clean amorphous InGaZnO$_{4}$ surface, In atom (bonded to 3 N, and to 2 O of the surface) of intact adsorbed In(NMe2)3, at a coverage of 0.86/nm² by HSE06 ΔSCF on r2SCAN+rVV10 geometries (remark: not checked against measurements; one small patch, and a learned potential made the glass) -> core-level In 3d5/2 binding-energy shift (relative to In bonded to 3 N in gaseous In(NMe2)3) 0.62 eV
surface-hydroxylated bixbyite-structured In$_{2}$O$_{3}$(111) bearing 3.4 bridge-bonded OH per nm², surface In atom (bonded to 5 O, and to N of the adsorbate; 1.2 Å below the adsorbate-free surface's top heavy atom) beside the adsorbed product of the step OH* + aniline → NHPh* + H2O, at a coverage of 0.56/nm² by PBEsol ΔSCF on r2SCAN+rVV10 geometries (remark: the product may have lower forms) -> ΔE$_{B}$(In 3d5/2) relative to the substrate line 0.12 eV